DFT results

When the (111) CTB in Ag (Fm-3m) (2% in-plane biaxial compression) is calculated with LDA on r²SCAN geometries (remark: not checked against measurements), the fault energy is 11.2 mJ/m². When the gas-phase reaction ZnCl2(NCMe) → ZnCl2 + MeCN (NCMe: acetonitrile) is calculated with a collision-limit estimate on r²SCAN-D4//PBE0-D3(BJ) (remark: not checked against measurements), the log10 of an upper bound on the high-pressure rate constant in s⁻¹ (200 °C) is 8.1, the log10 of an upper bound on the high-pressure rate constant in s⁻¹ (300 °C) is 9.4 and the log10 of an upper bound on the high-pressure rate constant in s⁻¹ (400 °C) is 10.2. We ran RPA@r²SCAN on r²SCAN+rVV10 geometries on layered hexagonal (held flat) AlN (clamped to the wurtzite phase's (0001) plane at -1% biaxial strain) (remark: not checked against measurements) and found that its energy relative to the wurtzite film is 517.4 meV per formula unit. We ran transition-state theory on HSE06-D3(BJ)//r²SCAN+rVV10 on Mo(C6H6)2 adsorbed on a full inhibitor layer of (dimethylamino)trimethylsilane (bound by SiMe3(NMe2) + H* → SiC3H9* + C2H7N; 2.7 per nm²), less one molecule per cell, on non-crystalline Al2O3 with 7.2 surface OH groups per square nanometer (1.11 nm² periodic slab, gas held at 10 Pa) (remark: not checked against measurements; a structure isn't fully relaxed; one patch of a glass that a learned potential made; the slab has a lower form; with estimated vibrations) and found that its log10 of the equilibrium fractional coverage by the intact molecule, ignoring reactions (250 °C) is -2.9. We ran scalar-relativistic ωB97M-V on the isolated neutral Co–Hg diatomic system (lowest potential curve found, separated-atom asymptote set to zero) (remark: not checked against measurements) and found that its interaction energy (0.8 Å apart) is 454.4 eV, its interaction energy (0.9 Å apart) is 277.4 eV, its interaction energy (1 Å apart) is 175.7 eV, its interaction energy (1.1 Å apart) is 113.9 eV, its interaction energy (1.2 Å apart) is 74.87 eV and its interaction energy (1.3 Å apart) is 49.66 eV. We ran r²SCAN+rVV10 on one Cl2 molecule in amorphous Si4O5N2 (at one cell's bottleneck, in a ring of 8 Si, 3 N and 5 O atoms, centred 2.13 Å from the nearest atom of the undisturbed glass, closest contact Cl to O 2.57 Å) (remark: a learned potential made the glass; for the intact gas, which may also react with the glass) and found that its length of the hop over the barrier is 7.3 Å, its largest net move of an atom of the glass in the hop over the barrier is 0.5 Å, its barrier of that single hop from its shallower side (at coarser settings) is 2.66 eV and its barrier of that single hop from its deeper side (at coarser settings) is 4.17 eV. We ran HSE06 at r²SCAN's lattice on the sulfur–nitrogen complex (S_C–N_C) in 4H-SiC (P63mc) (4H polytype, charge +1, Cs symmetry, local vibrational mode: the 2nd highest of 2, in a phonon gap) (remark: its lab check passed, but had no case like this) and found that its harmonic wavenumber (96-site cell, one k-point) is 654 cm-1. When NH3 on a GaN(10-10) slab terminated by one OH per top Ga atom and one H per top N atom (molecular adsorption, coverage 1.01 nm⁻²) is calculated with r²SCAN+rVV10 (remark: not checked against measurements), the adsorption energy (negative if bound) is -0.54 eV. We ran r2SCAN meta-GGA on the fluorine–fluorine complex (F_i–F_O) in quartz (SiO2) (P3221) (charge 0, C1 symmetry, local vibrational mode: the 2nd highest of 2, in a phonon gap) (remark: its lab check passed, but had no case like this; may lie within the host's longitudinal optical band) and found that its harmonic wavenumber is 899 cm-1 and its harmonic wavenumber (³⁰Si in place of ²⁸Si at a Si 1.59 Å from the defect's F) is 888 cm-1. When the reaction HfCl4 → HfCl3* + Cl* at a full inhibitor layer of methanesulfonic acid (bound by MeSO3H → CH3SO3* + ½ H2; 6.1 per nm²) on W(110) (clean surface) (1.48 nm² periodic slab, gas held at 10 Pa) is calculated with transition-state theory on r²SCAN+rVV10 (remark: not checked against measurements; an inhibitor lifts off the surface, over an unknown barrier; from a constrained structure, not a true saddle; includes a rearrangement of the surface; the inhibitors move aside, over an unknown barrier; with estimated vibrations), the Arrhenius activation energy of the reaction from the adsorbed state (250 °C) is 0.65 eV, the log10 of the prefactor of the reaction from the adsorbed state in s⁻¹ (250 °C) is 13.1, the log10 of the rate constant of the reaction from the adsorbed state in s⁻¹ (250 °C) is 6.9 and the log10 of the forward rate per site in s⁻¹, ignoring the reverse reaction (250 °C) is 2.6. We ran HSE06 ΔSCF on r²SCAN geometries on an In atom (with a share of the trapped electrons; neighbours O at 2.17, 2.25, 2.26 and 2.33 Å; nearest metal In at 3.12 Å; 1.92 Å from the defect) at an O vacancy (charge 0; the missing O was bonded to 3 In; nearest metals In at 1.9 Å, In at 2.4 Å, In at 3.1 Å, In at 3.7 Å and In at 3.8 Å) in amorphous In2O3 (a-In2O3) (remark: not checked against measurements; a learned potential made the glass; the structure isn't a minimum in HSE06; it may ionize in a larger cell; includes a lasting rearrangement of the glass) and found that its core-level In 3d binding-energy shift (relative to its element's mean in the defect-free film) is -0.58 eV. We ran LAK ΔSCF on r²SCAN geometries on a W atom (bonded to 3 O at 2.05 to 2.38 Å and 8 W at 2.63 to 3.29 Å; in the electrode's outer plane) in a stack of amorphous Al2O3 layer between (110)-oriented tungsten electrodes with an additional 6.2 oxygen atoms per square nanometre (remark: atoms' shifts narrowly missed their lab check; one small model of the interface; the stack has a lower, rebuilt form) and found that its core-level W 4f7/2 binding energy (from the Fermi level, calibrated to one measured line) is 31.73 eV and its core-level W 4f binding-energy shift (relative to the mean line inside the electrode) is 0.54 eV. When an H that isn't a hydroxyl's at interstitial H (charge 0; with a neutral H atom or a hole on O) in gallium zinc oxide (amorphous, 1 Ga per 2 Zn) is calculated with r2SCAN meta-GGA (remark: not checked against measurements; a learned potential made the glass; such forms are almost never the stable ones; some sites aren't minima in HSE06; some sites ionize in HSE06), the isotropic ¹H hyperfine coupling (mean over 8 sites) is 692 MHz, the isotropic ¹H hyperfine coupling (lowest of 8 sites) is 284 MHz, the isotropic ¹H hyperfine coupling (highest of 8 sites) is 1004 MHz and the scatter (1σ) of the isotropic ¹H hyperfine coupling (over 8 sites) is 231 MHz. When the gas-phase dissociative ionization e⁻ + HfCp2(OH)2 → HfCp2(OH) + OH⁺ + 2 e⁻ is calculated with PBE0-D3(BJ)//ωB97X-D3(BJ) (remark: not checked against measurements), the thermochemical threshold energy at 0 K is 17.61 eV. When Ni on Rh's site in RhSi (Pnma) is calculated with PBEsol + defect scattering theory (remark: not checked against measurements; only the initial slope, as a whole at.% may add far less), the residual resistivity in the dilute limit (averaged over directions) is 51.8 μΩ cm per at.%. When the gas-phase dissociative ionization e⁻ + ZnEtCl → ZnEt⁺ + Cl + 2 e⁻ is calculated with r²SCAN-D4//ωB97X-D3(BJ) (remark: not checked against measurements), the thermochemical threshold energy at 0 K is 11.70 eV. When the reaction CF3C(O)2CHC(CF3)O* → hfac* + O* on Ir(211) (hfac: hexafluoroacetylacetonate) is calculated with rev-vdW-DF2 (remark: this method missed its lab check), the activation barrier from the adsorbed reactant is 0.92 eV. We ran LAK on TaPbS2 (P63/mmc) (r2SCAN-optimized geometry) and found that its product ρλ of resistivity and mean free path (constant mean free path, along a) is 16.9 ×10⁻¹⁶ Ω m², its product ρλ of resistivity and mean free path (constant mean free path, along c) is 47.3 ×10⁻¹⁶ Ω m² and its product ρλ of resistivity and mean free path (constant mean free path, from the conductivity's mean over directions) is 21.5 ×10⁻¹⁶ Ω m². When an H atom (neighbours In at 1.81 Å (which has 3 O), In at 1.92 Å (5 O); nearest O at 2.71 and 2.78 Å) at an O vacancy holding two H (charge 0; as two H on metals; the missing O was bonded to 2 In and 1 Zn; nearest metals In at 2.0 Å, In at 2.1 Å, Zn at 2.2 Å, Ga at 2.9 Å and Zn at 3.3 Å) in a-InGaZnO4 cooled at a rate of 3 × 10¹² K/s is calculated with r2SCAN meta-GGA (remark: such values missed their lab check, which had only other elements; a learned potential made the glass), the quadrupole coupling C_Q of ²H is 0.074 MHz and the field-gradient asymmetry η is 0.10. We ran DFT-LDA on monoclinic (P21/c) Hf0.5Zr0.5O2 with Ge on 6.25% of the cation sites (clamped to the polar phase's (001) plane at +3% biaxial strain, in its own lowest orientation, one quasi-random Hf15Zr15Ge2O64 cell) (remark: not checked against measurements) and found that its mean static permittivity (at fixed strain) is 19.0, its static permittivity normal to the film (at fixed strain, with its long axis in the film's plane and its twofold axis in the film's plane) is 20.9, its mean optical permittivity is 5.10, its lowest principal static permittivity (at fixed strain) is 16.5, its middle principal static permittivity (at fixed strain) is 19.7 and its highest principal static permittivity (at fixed strain) is 20.9. When reacted Hf(OMe)4 (turned into C4H12FHfO4 (with F from the slab, on Si)) on β-Si3N4(0001) with 6.0 F and 6.0 NH per nm² (surface coverage 0.67 nm⁻²) is calculated with r²SCAN on r²SCAN+rVV10 geometries (remark: other products may be lower), the shift of the vacuum level by the adsorbate (relative to the adsorbate-free surface) is -0.04 eV. We ran scalar-relativistic r²SCAN on an isolated pair of neutral Sc and Kr atoms (lowest electronic state found, spin-unrestricted) and found that its net number of unpaired spins (0.25 Å apart) is 1, its net number of unpaired spins (0.3 Å apart) is 1, its net number of unpaired spins (0.35 Å apart) is 1, its net number of unpaired spins (0.4 Å apart) is 1, its net number of unpaired spins (0.45 Å apart) is 1 and its net number of unpaired spins (0.5 Å apart) is 1. We ran rev-vdW-DF2 on an ordered monolayer of the alkyne C20H38 (Si-H* + R-C≡CH → Si-CH=CHR*, R = octadecyl) on Si(111), with one H on each top Si atom (remark: this kind of calculation missed its lab check) and found that its packing density with the lowest energy per molecule (out of 3.13, 3.91 and 5.21) is 3.91 molecules/nm². We ran RPBE//rev-vdW-DF2 on RuO2 (P42/mnm) (remark: not checked against measurements; open d shells are described poorly without a U) and found that its harmonic enthalpy of formation at 298 K (from solid Ru and O2 gas at 1 bar) is -0.820 eV/atom. When gaseous Nb(NtBu)H2 (name: (tert-butylimido)dihydridoniobium) is calculated with B2GP-PLYP-D3(BJ)//ωB97X-D3(BJ) (remark: not checked against measurements), the vertical ionization energy is 6.94 eV, the vertical electron affinity is 0.36 eV, the adiabatic electron affinity is 0.91 eV and the anion vertical detachment energy is 1.37 eV. When InAs (F-43m) (under [110] uniaxial tensile stress) is calculated with r2SCAN meta-GGA, the shortest In-As distance (among the unstrained crystal's neighbours, at the highest stress) is 2.64 Å and the longest In-As distance (among the unstrained crystal's neighbours, at the highest stress) is 2.86 Å. We ran GGA-PBEsol on a NaCl-type MgO–BeO superlattice with (001) orientation (3 and 1 cation planes in turn, stress-free, space group P21, pseudocubic axes a ≤ b, single domain at 0 K and fixed strain) (remark: not checked against measurements; functionals disagree over twofold along one direction; functionals give different space groups; r2SCAN+rVV10 misses the rise in permittivity seen in real (Be,Mg)O films) and found that its lowest principal static permittivity is 9.77, its middle principal static permittivity is 10.2 and its highest principal static permittivity is 18.1. We ran PBEsol on r²SCAN geometries on Cu migration by the vacancy mechanism in Ta4N3 (I4/mmm) (an ordered alloy, on Ta's site, paired with a vacancy of Ta) (remark: not checked against measurements) and found that its solute-vacancy binding energy (positive if they attract) is 0.32 eV. When an NbOI2-type monolayer of NbOBr2 (at -2% strain along the halogen-bridged axis with the other axis held, relaxed from a polar start) is calculated with GGA-PBEsol (remark: not checked against measurements), the valence band maximum relative to the vacuum above is -5.643 eV and the conduction band minimum relative to the vacuum above is -4.840 eV. We ran r2SCAN meta-GGA on Ga9Pd2Lu3 (Immm) (structure optimized with r2SCAN, axes chosen so that c > b > a) and found that its mean Fermi velocity is 6.45 ×10⁵ m/s. When the gas-phase reaction Si(SiCl3)(OMe)3 → Si(OMe)3 + SiCl3 is calculated with ωB97M-V//PBE0-D3(BJ), the bond dissociation enthalpy at 298 K is 352.5 kJ/mol, the Gibbs energy of reaction at 298 K and 1 bar is 296 kJ/mol, the Gibbs energy of reaction at 500 K and 1 bar is 255 kJ/mol and the Gibbs energy of reaction at 700 K and 1 bar is 214 kJ/mol. We ran HSE06 hybrid DFT on V_O near the SiO2/Si(001) interface, model 2 (1.4 Å into the amorphous SiO2 from interface 1, total charge 0, reaction: Si-Si + H2O → Si-OH + H-Si) (remark: one path at one site in one model; not checked against measurements) and found that its energy of the transition state relative to the neutral site alone and H2O in the gas is 1.32 eV and its energy of the final state relative to the neutral site alone and H2O in the gas is -0.92 eV.